{"compound": "Mn8BaP4", "space_group": "C2/m, #12", "method": "PBE", "lattice parameter a [Å]": 14.24, "unit-cell parameter b [Å]": 3.737, "c [Å]": 10.06, "interaxial angle β in the conventional cell [°]": 134.8}